amorphous SiO₂ with 4.1 F/nm², etch step (*O)SiF3 + H(g) → *O• + SiHF3(g) (H• breaking the last Si-O back bond, from the Si side; once the site has reacted with 2 HF), 1.45 nm² cell, Si site starting with 1.56, 1.57 and 1.57 Å bonds to F and one 1.60 Å bond to O | transition-state theory on HSE06-D3(BJ)//r²SCAN+rVV10 (remark: this method missed its lab check on barriers; one patch of a glass that a learned potential made; one site of one small amorphous model; other bonds change too; semilocal DFT tends to lower or remove radicals' barriers; the products lie above the transition state; the surface is metastable, as it has a lower form) | log10(rate/s⁻¹) per free site, from the gas at 1 Torr and 25 °C: -31.1 | log10(rate/s⁻¹) per free site, from the gas at 1 Torr and 250 °C: -15.6 | log10(rate/s⁻¹) per free site, from the gas at 1 Torr and 600 °C: -7.3
bare amorphous HfO₂ plus 10.0 HBr/nm², recoil ejection of H3O from the surface, non-covalently held H₃O, kicked as one body along the outward normal with 6.074 eV, O depth 1.36 Å from the topmost atom, 1.19 nm² cell, 0 K, one trajectory | r²SCAN molecular dynamics (remark: a learned potential made the glass) | restoring force on H₃O at 6.65 fs: 0.60 eV/Å | restoring force on H₃O at 13.52 fs: 0.70 eV/Å | restoring force on H₃O at 20.25 fs: 0.55 eV/Å | restoring force on H₃O at 26.98 fs: 0.65 eV/Å | restoring force on H₃O at 34.29 fs: 0.86 eV/Å | restoring force on H₃O at 41.39 fs: 0.86 eV/Å